r2SCAN+rVV10 gives one He atom in amorphous Sc2O3 (at one cell's lowest site, centred 2.08 Å from the nearest atom of the undisturbed glass, closest contact He to O 2.51 Å, at rest) (remark: a learned potential made the glass; bonds of the glass change) a harmonic wavenumber of the guest with the glass held still (highest mode) of 360 cm-1, a harmonic wavenumber of the guest with the glass held still (2nd highest mode) of 200 cm-1 and a harmonic wavenumber of the guest with the glass held still (3rd highest mode) of 180 cm-1.